Simulation summary

Formula	Space group	Theory	Calculated band gap [eV]
ordered Sn₀.₅Ge₀.₅C₂	P3̄m1, trigonal	LAK	0.00